| crystal | space group | case | theory | ¹⁴N isotropic hyperfine coupling constant [MHz] | dipolar hyperfine coupling T of ¹⁴N (A∥ = A_iso + 2T) [MHz] | ¹⁴N nuclear quadrupole coupling constant [MHz] | EFG asymmetry parameter η | ∫(ρ↑ − ρ↓) dV over the atom's Voronoi cell [electrons] | l = 0 projected spin population in the atom's PAW sphere [electrons] |
|---|---|---|---|---|---|---|---|---|---|
| wurtzite AlN | P63mc | Co on Al's site, charge 0, spin 2, about Cs symmetry, nucleus: N with 3 Al at 1.88 to 1.91 Å and 1 Co at 1.93 Å, 1.93 Å from the atom with the most spin, mean of 3 alike | HSE | 5.49 | 1.46 | 0.66 | 0.58 | 0.196 | 0.009 |